First-principles data

| compound | space group | case | method | remark | result |
|---|---|---|---|---|---|
| MgRuN2 | R3m | (11-20) surface, 4.9 Å film | DFT (PBE) | - | work function 4.02 eV |
| Ta$_3$Cu(111) slab | Pm$\bar{3}$m | 7.0 Å film | r2SCAN meta-GGA | - | work function 4.67 eV |
| CoNi$_2$SiGe$_5$ | Imm2 | - | DFT (PBE) | - | formation energy per atom -0.19 eV/atom |
| Zr$_3$Au$_4$Pb$_2$ | P$\bar{6}$2m | - | optB88-vdW | - | average volume per atom 21.0 Å³ per atom |
| In3AsSb2 | I-4m2 | (100) surface, 4.6 Å film | PET-OMat-S (machine-learned potential) | - | surface energy σ 0.32 J/m² |
| Ni$_2$TlS$_2$ | - | (101) film, about 7 Å thick, with O for the outermost S | r2SCAN+rVV10 | - | net magnetic moment μ 0.47 μB per atom |
| stishovite (silicon dioxide) | P4$_2$/mnm | neutral missing Si atom (VSi), 24-atom cell | DFT (PBE) | doubtful: the moment doesn't fit the electron count, so bands are partly filled on this k-mesh | total spin magnetic moment of the cell 3.294 Bohr magnetons; maximum site-projected spin moment 0.535 Bohr magnetons |
| Ca$_3$MgF$_8$ | Pm$\bar{3}$m | - | DFT (PBE) | - | largest normal-mode wavenumber at the simulation cell's Brillouin-zone center 410.0 cm-1 |